First-principles data

Q: What does one-shot HSE06 on r²SCAN+rVV10 orbitals and geometries give for a free-standing (101) slab of polar orthorhombic (Pca21) Hf0.5Zr0.5O2 with 8 cation layers (spontaneous polarization along c, Hf/Zr/Hf/Zr plane sequence, top and bottom surfaces each with 1 NH3 added per 37 Å²) (remark: not checked against measurements; includes the effect of the field from its faces' net charge; the bare film is only metastable; it may have no barrier to the lower form; only metastable)?
A: The E_ads per NH3 on the clean slab (negative if exothermic) is -1.547 eV.

Task: estimate the r²SCAN on r²SCAN+rVV10 geometries result for a free-standing (101) film of 8 cation layers cut from polar orthorhombic (Pca21) HfO2 (polar axis c, at +1.5% biaxial strain, with 1 × (OH⁻ added on the positive face and H⁺ added on the negative face) per 37 Å² cell) (remark: not checked against measurements; the bare film is only metastable).
Answer: formation energy per pair of surface charges from the clean film and H2O (negative when energetically favoured) -3.005 eV